Calculated properties

We ran r2SCAN on Ga on Zr's site next to Si on Zr's site in monoclinic ZrO2 (space group P21/c) (in its lowest form at each charge) (remark: not checked against measurements) and found that its relaxation volume (charge state -1, electron reservoir at the VBM) is -0.6 Å³, its relaxation volume in charge state -1 with the Fermi level at the conduction band minimum is -0.8 Å³, its change in formation energy per unit tensile biaxial strain in the (001) plane for charge state -1 with the Fermi level at the valence band maximum is 257 meV/% and its slope of defect formation energy vs. tensile strain, uniaxial stress along [100], charge -1, Fermi level at the valence band edge is 37 meV/%.

We ran transition-state theory on r2SCAN+rVV10 on the reaction Si2Cl6(g) → Si2Cl5* + Cl* (dissociative adsorption; Si2Cl5 goes to the Si rest atom and Cl to the Si adatom) at an adatom and the nearest rest atom (bare Si and bare Si) on bare Si(111)-(2×2) surface with adatoms (cell cross-section 1.54 nm² parallel to the surface) (remark: this method missed its lab check on barriers) and found that its log10 of the rate coefficient in s⁻¹ for crossing the barrier out of the adsorbed state at 800 °C is 10.7 and its log10 of the rate coefficient in s⁻¹ for crossing the barrier out of the adsorbed state at 1000 °C is 10.9.

We ran r2SCAN-D4//rev-vdW-DF2 on gaseous Al2(C5H10N)2(Me)4 in the saturated vapor over solid Al2(C5H10N)2(Me)4 (C5H10N has SMILES [NH-]C1CCCC1) (P41212 molecular crystal, primitive cell of 4 formula units) (remark: the same calculation in rev-vdW-DF2 missed its lab check on differences between like compounds; melting and decomposition are ignored; this method overstates metal-organics' vapor pressures, on average over tenfold) and found that its mol. frac. at temp. where VP is 1 Torr is 1.

When monoclinic ZrO2, space group P21/c, with Sr on 6.25% and Ta on 12.5% of cation sites (zero pressure, one Zr26Ta4Sr2O64 SQS) is calculated with r2SCAN+rVV10 (remark: not checked against measurements), the BH is 162 GPa and the Hill average of the shear modulus, μH is 89 GPa.

We ran G0W0@ωB97X-D3(BJ)//ωB97X-D3(BJ) on gaseous InMe3(NHMe2) (name: (dimethylamine)trimethylindium) and found that its negative of the energy of occupied level 1 relative to vacuum, counted from the highest, degenerate levels grouped is 8.6 eV.

We ran r2SCAN on the recoil ejection of SiF2 from the surface of reconstructed amorphous SiO2 surface with free OH, with 5.5 HF/nm² added (1.45 nm² cell, 0 K, initial velocity along the outward normal given to the whole SiF2 unit, which is anchored by 2 Si-O bonds and whose Si sits 2.10 Å below the top atom) (remark: not checked against measurements; a learned potential made the glass) and found that its unrelaxed removal energy of neutral SiF2 (all atoms fixed) is 10.53 eV.

When an ordered monolayer of the thiol C12H10S (R-SH → RS* + ½ H2, R = biphenyl-4-yl) on Co(0001) (clean surface) is calculated with optB88-vdW on rev-vdW-DF2 geometries (remark: not checked against measurements; a small difference, which magnifies errors), the reaction energy ΔEr per molecule inserted into the monolayer (from 3.17 to 3.81 molecules/nm², negative if downhill) is -2.4 eV and the reaction energy ΔEr per molecule inserted into the monolayer (from 3.81 to 4.76 molecules/nm², negative if downhill) is -2.3 eV.

When an In atom (bonded to 5 O; to 6 O without the defect; 2.46 Å from the defect) at an O vacancy (charge +2; the missing O was bonded to 2 In and 1 Zn; nearest metals Zn at 2.1 Å, In at 2.5 Å, In at 2.5 Å, Zn at 2.6 Å and In at 3.4 Å) in amorphous In-Zn mixed oxide with a molar In-to-Zn ratio of 5:1 is calculated with HSE06 on r2SCAN geometries (remark: such values missed their lab check, which had only other elements; a learned potential made the glass; the sign means little, as η is near 1), the indium-115 quadrupolar coupling C_Q is -252 MHz.

When the recoil ejection of HF from the surface of initially bare amorphous HfO2, then modified (added HF: 10.0 per nm²) (kick along the outward normal to the group HF as a whole, which has 1 F-Hf bond to the surface and whose F lies 1.84 Å below the highest atom, 1.19 nm² cell at 0 K) is calculated with PBEsol on r2SCAN geometries (remark: not checked against measurements; a learned potential made the glass), the unrelaxed removal energy of neutral HF (all atoms fixed) is 1.61 eV.

We ran r2SCAN+rVV10 on HfO2 (Pca2₁) doped with Ce at 12.5% of the cation sublattice (0% biaxially strained (111) film, disorder represented by a single Hf28Ce4O64 SQS, concerted polarization flip along the tetragonal pathway) and found that its volume per cation site (TS) is 34.05 Å³ and its calculated bandgap (at the transition state) is 2.53 eV.

We ran r2SCAN on antisite C on the Si sublattice paired with Cl incorporated on the C sublattice (C_Si–Cl_C) in 4H-silicon carbide (on the hexagonal site of C and the quasi-cubic site of Si, magnetic moment 0 μB at charge +3 and 1 μB at charge +2, metastable configuration at charge +2) and found that its ΔQ (+3/+2) is 0.66 amu^½ Å and its largest shift in atomic position between the relaxed +3 and +2 charge states is 0.07 angstrom.

We ran r2SCAN+rVV10 on a bilayer of MoSSe (Se-Mo-S from the bottom) on MoSSe (S-Mo-Se from the bottom) with its upper layer shifted 1/6 of the cell's long diagonal from AbA AbA stacking (at +2% biaxial strain, sites lettered from the bottom, anions in capitals, AbA BcB is at 1/3) (remark: not checked against measurements) and found that its energy relative to AbA BcB stacking is 43.70 meV per unit cell, its vertical distance between the nearest atomic planes of adjacent layers is 3.625 angstrom and its ΔV (top vacuum − bottom vacuum) is -6.8 mV.

We ran optB86b-vdW on r2SCAN geometries on Ta on Hf's site in Hf (space group P63/mmc) (remark: not checked against measurements) and found that its E_sol(Ta) vs. bulk Ta is 0.59 eV.

We ran r2SCAN+rVV10 with HSE06 band edges on Au incorporated on the In sublattice (Au_In) in ordered In0.75Al0.25As (space group P-43m) (atomically ordered alloy) (remark: such peaks were too low in GaN) and found that its luminescence band maximum for radiative capture of a hole by the defect with charge -1 is 0.52 eV.

We ran r2SCAN on C-substituted AlP (F-43m, 3.12% C occupancy on the Al site, 7.6×10²⁰ cm⁻³) (non-SOC calculation, ordered array of neutral impurities, host at its undoped r2SCAN lattice constants) (remark: not checked against measurements) and found that its total spin moment per impurity is 0.79 Bohr magnetons, its magnetic moment of the carbon atom is 0.11 Bohr magnetons and its magnetic moment on the atoms neighboring C is 0.14 Bohr magnetons.

We ran G0W0@ωB97X-D3(BJ)//ωB97X-D3(BJ) on gaseous PMe2(NHtBu) (name: (tert-butylamino)dimethylphosphine) and found that its negative of the energy of occupied level 7 relative to vacuum, counted from the highest, degenerate levels grouped is 13.8 eV, its negative of the energy of occupied level 8 relative to vacuum, counted from the highest, degenerate levels grouped is 14.2 eV, its negative of the energy of occupied level 9 relative to vacuum, counted from the highest, degenerate levels grouped is 14.7 eV, its negative of the energy of occupied level 10 relative to vacuum, counted from the highest, degenerate levels grouped is 15.3 eV, its negative of the energy of occupied level 11 relative to vacuum, counted from the highest, degenerate levels grouped is 16.1 eV and its negative of the energy of occupied level 12 relative to vacuum, counted from the highest, degenerate levels grouped is 17.8 eV.

We ran RPBE//r2SCAN+rVV10 on the reaction O(surface) + 2 HF(g) → 2 F(surface) + H2O(g) on rutile SnO2 with 3.1 substitutions per nm² (2 F for one O) on its originally clean (110) facet (simulation cell with a 1.29 nm² cross-section parallel to the surface) (remark: not checked against measurements; sensitive to the slab's thickness) and found that its mean reaction energy between zero coverage and this coverage is -1.35 eV and its average ΔE of reaction over the coverage range from 2.3 per nm² to the present coverage is -0.98 eV.

When the dissociation of adsorbed CH3CH(CH3)OH into adsorbed CH3CH(CH3)O and H on (CH3)3CN-precovered Mo(110) (2.9 (CH3)3CN per nm²) (1.75 nm² of surface per periodic cell) is calculated with optB88-vdW//rev-vdW-DF2 (remark: the same calculation in rev-vdW-DF2 missed its lab check on clean surfaces' barriers; any barrier to entering the layer is left out), the transition-state energy referenced to the vapor-phase reactant is -0.36 eV.

We ran r2SCAN+rVV10 on polar orthorhombic (Pca21) HfO2 with Gd on 12.5% of the cation sites and compensating vacancies on 3.12% of the O sites ((111) film at 0% biaxial strain, one quasi-random Hf28Gd4O62 cell, single domain, axis 1 the long one and 3 along the polarization as counted from fluorite) (remark: not checked against measurements) and found that its C44 is 80 GPa, its C55 is 59 GPa and its C66 is 105 GPa.

We ran r2SCAN on the Mo-decorated Σ9 (221)[1-10] symmetric tilt grain boundary in fcc Rh (1.15 at/nm² of solute) (remark: this method missed its lab check) and found that its segregation energy at the most favorable segregation site, referenced to the lowest-energy bulk Rh site (negative means segregation is favorable) is -0.17 eV.

When the gas-phase dissociation LaEt2(OH) → LaEt2 + OH is calculated with CCSD(T)//ωB97X-D3(BJ) (remark: not checked against measurements), the dissociation energy at 0 K is 5.38 eV.

When an O atom (bonded to 1 In and 3 Zn; 3.41 Å from the defect) at an O vacancy holding one H (charge +1; as H on metal; the missing O was bonded to 2 In and 1 Zn; nearest metals Zn at 1.8 Å, In at 2.0 Å, In at 2.3 Å, In at 3.2 Å and Zn at 3.5 Å) in amorphous In-Zn mixed oxide with a molar In-to-Zn ratio of 1:2 is calculated with LAK on r2SCAN geometries (remark: such values missed their lab check; a learned potential made the glass), the ¹⁷O quadrupole coupling C_Q (eQV_zz/h) is 2.07 MHz.

We ran PBEsol (partly with r2SCAN force constants) + T-matrix and Boltzmann transport on Bi on Al's site in α-Al2O3 (space group R-3c) (charge +2, no free-carrier scattering, 1e20 defects/cm³, averaged over directions) (remark: the same calculation in r2SCAN missed its lab check on dopants that give free carriers; may not be converged in the phonon mesh) and found that its κ_lat at 300 K with the defects modeled as pure mass disorder is 25.5 W/(m K).

We ran r2SCAN+rVV10 on an antiparallel bilayer of MoGe2N4 in AbBcBbA AcCbCcA stacking (stacking listed bottom to top, anions in uppercase) (remark: not checked against measurements) and found that its energy relative to the AbBcBbA BaAcAaB stacking is 103.62 meV per unit cell and its vertical distance between the nearest atomic planes of adjacent layers is 3.411 angstrom.